Computed values

1. tetragonal AgMg₂GaS₄ in I-42m, tetragonal: r2SCANh volume 22.1 Å³ per atom